| Crystal | Symmetry | Method | Remark | ω_max(Γ) [cm^-1] |
|---|---|---|---|---|
| Rb2SCl4Br2 | I4/mmm | PET-OMat-S (machine-learned potential) | without LO-TO splitting | 323 |
| C8H6Te2 | P21/c | rVV10 | without LO-TO splitting | 3131 |